Computed values

TASK predicts that near-interface N_O plus H in an a-Al2O3/a-InGaZnO4 stack (2.5 Å into the a-InGaZnO4 from interface 1) (remark: one site in one model; the glass itself may hold the carrier; the passivant doesn't stay bonded at the defect; includes a wider rearrangement of the stack; the same calculation in HSE06 missed its lab check) has a transition level above valence band of amorphous InGaZnO4 (+4/0) of 0.71 eV.